Q: What does Stillinger-Weber (force field) give for monoclinic SeTeZn2 in P2, No. 3 (remark: doubtful: it relaxed to a cell whose proportions differ from the given one's by over 8%)?
A: The G_VRH is 24.80 GPa and the VRH-averaged elastic modulus E is 68.32 GPa.

Task: estimate the DFT-PBEsol result for trigonal CrN2W in P-3m1, No. 164 (ε_[0001] = +2%, uniaxial) (remark: doubtful).
Answer: density of electronic states g(E) within roughly 0.2 eV on either side of the Fermi level 0.660 states/eV per atom, ⟨v_F⟩ 4.642 10⁵ m/s, energy relative to the unstrained structure 7.998 meV/atom and σ (uniaxial, tension positive) 14.08 GPa

Q: What does DFT-PBEsol give for Ba2ZnN2 in I4/mmm (remark: doubtful)?
A: The minimum first-shell coordination distance d_min of Ba is 2.592 Å.

Task: estimate the DFT-r2SCAN result for rhombohedral Al3GaO8Zn2 in R-3m, No. 166.
Answer: mean atomic volume 10 Å3/atom

Q: What does DFT-PBE give for CaCu3Zn2 in Cmmm (-2% biaxial strain in the (010) plane) (remark: doubtful)?
A: The direction-averaged in-plane stress σ_ip (positive for tension) is -2.907 GPa.

Q: What does Stillinger-Weber (force field) give for trigonal CdSSeZn in P3m1, No. 156 (-2.25% (0001) biaxial strain, out-of-plane dimension fixed)?
A: The energy relative to the unstrained structure is 12.30 meV/atom and the direction-averaged in-plane stress σ_ip (positive for tension) is -3.841 GPa.

Q: What does DFT-r2SCAN give for tetragonal Hf2O6Sn in I4/mmm, No. 139 (P = 4 GPa)?
A: The lattice parameter a is 3.554 Å, the c-axis length is 15.08 Å, the density is 9.967 g cm⁻³, the average nearest-neighbor distance ⟨d_NN⟩ is 2.175 Å and the average of the 8 shortest interatomic distances from the Sn site is 2.182 Å.

Q: What does RPBE give for tetragonal MoO12W3 in P4, No. 75?
A: The theoretical band gap is 0.3 eV.

Task: estimate the DFT-PBEsol result for orthorhombic NbP2Ta in Imm2, No. 44 (ε_[010] = +0.5%, uniaxial).
Answer: wavenumber of the lowest-lying optical phonon at the Brillouin zone centre (negative if imaginary) 162.6 1/cm

Task: estimate the DFT-PBE result for rhombohedral FeMn2Te3 in R32, No. 155 (under biaxial strain of -2.25% in the (0001) plane).
Answer: density of electronic states g(E) within roughly 0.4 eV on either side of the Fermi level 1.011 states/eV per atom, electron spin polarization in an energy window around E_F -38.05 %, maximum spin magnetic moment on a single atom 3.611 Bohr magnetons, energy relative to the unstrained structure 5.342 meV/atom and direction-averaged in-plane stress σ_ip (positive for tension) -1.791 GPa

Q: What does vdW-DF-cx give for LiScS2 in P3m1 (+0.5% biaxial strain in the (0001) plane)?
A: The theoretical lowest direct band-gap energy E_dir is 1.435 eV.

Q: What does DFT-r2SCAN give for TlRbH2 in P4/mmm?
A: The theoretical band gap is 0.7 eV.

Task: estimate the PET-OMat-S (machine-learned potential) result for monoclinic Cu5Ni in C2/m, No. 12 (under biaxial strain of -2.25% in the (001) plane).
Answer: energy relative to the unstrained structure 11.86 meV/atom and direction-averaged in-plane stress σ_ip (positive for tension) -7.712 GPa

Task: estimate the DFT-PBEsol result for Mn2Ti Laves phase (under biaxial strain of +1.2% in the (0001) plane).
Answer: magnetic moment per atom 0.2 μ_B/atom

Task: estimate the PBE+D3(BJ) result for orthorhombic SnTe5 in Cmcm, No. 63.
Answer: mean atomic volume 32 Å3/atom

Q: What does PBE+D3(BJ) give for trigonal ReS3SeTa in P3m1, No. 156?
A: The ΔH_f is -0.7 eV atom⁻¹.